Task: estimate the PBE result for HoAl3 (space group R-3m).
Answer: density 5.29 g/cm³, energy above competing phases -25 meV/atom and states at Fermi level 0.32 per eV per atom
Measurements on HoAl3 (hexagonal) find a density of 5.372 g/cm³ (X-ray density).

Q: What does r2SCAN give for hexagonal Br₃RbSc (space group P6₃/mmc, #194)?
A: The density is 3.87 g/cm³, the cohesive energy is 3.63 eV/atom and the states at Fermi level is 0.36 per eV per atom.

Q: What does r2SCAN+rVV10 give for tetragonal AgAl₂RbS₄ (space group I4̄, #82)?
A: The density is 3.38 g/cm³, the energy above competing phases is 115 meV/atom and the cohesive energy is 4.08 eV/atom.

Task: estimate the r2SCAN result for orthorhombic CuNaS₃Ti (space group Pnma, #62).
Answer: density 3.29 g/cm³, energy above competing phases -17 meV/atom and cohesive energy 4.33 eV/atom

Task: estimate the r2SCAN result for orthorhombic Co₄CuY (space group Cmmm, #65).
Answer: density 7.77 g/cm³, cohesive energy 4.54 eV/atom and states at Fermi level 0.695 per eV per atom

Q: What does PBE give for rhombohedral AlMg₂NbO₆ (space group R3, #146)?
A: The density is 4.19 g/cm³, the energy above competing phases is 43 meV/atom and the cohesive energy is 5.98 eV/atom.

Q: What does r2SCAN give for cubic GaNbRh₂ (space group Fm3̄m, #225)?
A: The density is 10.23 g/cm³, the cohesive energy is 5.60 eV/atom and the states at Fermi level is 0.89 per eV per atom.

Q: What does r2SCAN give for rhombohedral CoMnS₂ (space group R3m, #160)?
A: The density is 3.79 g/cm³ and the cohesive energy is 4.26 eV/atom.

Task: estimate the r2SCAN result for hexagonal Al₃Ni₂Zr (space group P6/mmm, #191).
Answer: density 5.50 g/cm³, energy above competing phases 56 meV/atom, cohesive energy 4.92 eV/atom and states at Fermi level 0.39 per eV per atom

Q: What does r2SCAN+rVV10 give for monoclinic PS₂Si (space group P2/m, #10)?
A: The density is 2.30 g/cm³, the energy above competing phases is 59 meV/atom and the cohesive energy is 4.13 eV/atom.

Q: What does r2SCAN give for tetragonal ScSn₄Tc (space group I4/mcm, #140)?
A: The density is 7.70 g/cm³, the energy above competing phases is -62 meV/atom, the cohesive energy is 4.19 eV/atom and the states at Fermi level is 0.18 per eV per atom.

Task: estimate the r2SCAN result for rhombohedral GdKS₂ (space group R3̄m, #166).
Answer: density 4.08 g/cm³, energy above competing phases -201 meV/atom and cohesive energy 4.84 eV/atom

Q: What does r2SCAN+rVV10 give for α-Ga₂O₃?
A: The density is 6.50 g/cm³, the energy above competing phases is 7 meV/atom and the cohesive energy is 5.06 eV/atom.
Measurements on it find a density of 6.4666 g/cm³ (α, corundum). Measurements on Ga2O3 (β, monoclinic, C2/m) find a cohesive energy of 4.9031 eV per atom (0 K).

Task: estimate the PBE result for TbMg3 (space group Fm-3m).
Answer: density 3.91 g/cm³, energy above competing phases -20 meV/atom and states at Fermi level 0.52 per eV per atom

Task: estimate the PBE result for orthorhombic NdO₄Ta (space group Cmcm, #63).
Answer: density 7.42 g/cm³ and energy above competing phases 62 meV/atom

Task: estimate the PBE result for orthorhombic Fe₂GaNi (space group Imma, #74).
Answer: density 8.36 g/cm³, energy above competing phases 17 meV/atom, cohesive energy 4.49 eV/atom and states at Fermi level 0.54 per eV per atom